DFT results

3C-SiC in F-43m, cubic, Cr on the Si site (Cr$_\text{Si}$) by DD-RSH-CAM -> nearest-neighbor Cr-C distance (charge state 0) 1.95 Å, displacement of Cr from the lattice site in charge state 0 0.00 Å, nearest-neighbor Cr-C distance (charge state -1) 2.01 Å, displacement of Cr from the lattice site in charge state -1 0.03 Å